Hf2Ir2Zn (space group P4/mbm) by r²SCAN => average volume per atom 17.9 Å3/atom
CoPtCu6 (space group P-6m2, No. 187) by PET-OMat-S (machine-learned potential) => polycrystalline shear modulus in the Voigt-Reuss-Hill approximation 49.26 GPa, Young's modulus E in the Hill approximation 133.5 GPa, C11 227.1 GPa, C12 133.3 GPa, C13 100.1 GPa, C33 254.4 GPa
Cu4AgAl5 (space group P4/mmm, No. 123) by PBEsol+D3(BJ) => mean density of states in a window of roughly ±0.2 eV centred on EF 0.324 states/eV per atom
CoFe2Ni9 (space group P4/mmm, No. 123), keeping the CoPd2Ni9 lattice by PBEsol+DMFT => largest screened d-shell local moment in the paramagnetic phase 2.601 Bohr magnetons, max. d-shell μ_inst 2.799 Bohr magnetons
PdO2F2 (space group P-1, No. 2), +1.6% equibiaxial strain in (100) by HSE06+D3(BJ) => calculated smallest direct gap 2.147 eV
FeIr2Al4 (space group I4/mmm, No. 139), keeping the FeCo2Al4 lattice by vdW-DF => net spin moment 0.00 μB per atom
Zn4SSe2Te (space group Pmm2, No. 25), at a pressure of 2 GPa by r²SCAN => length of lattice vector a 4.006 Å, lattice constant b 8.022 Å, c 5.613 Å, mass per unit volume 5.332 g/cm3, average nearest-neighbor distance ⟨dNN⟩ 2.398 Å
Fe7Al (space group I4/mmm, No. 139), +2.4% equibiaxial strain in (001) by MEAM (force field) => average volume per atom 12.2 Å3/atom
ZrGe2O6 (space group P-31m, No. 162) by RS-DDH => calculated Eg 5.77 eV
CrNi6Sn (space group P4/mmm, No. 123), +2% strain applied along the [001] axis by mBEEF => mean density of states in a window of roughly ±0.2 eV centred on EF 0.969 states/eV per atom, spin polarisation in the vicinity of the Fermi level 1.60 %, maximum spin magnetic moment on a single atom 2.584 Bohr magnetons
UO2Br (space group Cmcm), +2.4% uniaxial strain along [100], other dimensions held by LDA+U+SOC => net spin moment 0.03 μB per atom
Ba3CaTe2Se2 (space group Ima2, No. 46) by LDA (remark: doubtful: it includes the strain energy of another functional's geometry) => ΔHf -1.85 eV atom⁻¹
CaIn2SiO6 (space group Cc), at 2 GPa by r²SCAN (remark: doubtful) => hole effective mass mh* harmonically averaged over directions 2.341 mₑ
Rb2Sc2Bi2S (space group I4/mmm, No. 139), keeping the Cs2Sc2Bi2S lattice by r²SCAN => calculated Eg 0.00 eV
MnNiSi4 (space group P4/mmm, No. 123) by BEEF-vdW => ΔHf -0.24 eV atom⁻¹
Fe3Si2 (space group R-3m, No. 166) by GGA-PBEsol => ΔHf -0.39 eV atom⁻¹